First-principles data

compound; space group; functional; V/N [A^3/atom]
HfZr3Co4Ni4In4; P-43m; MACE-MPA-0 (machine-learned potential); 16
CSe2; P42/mnm; r²SCAN+D3(BJ); 31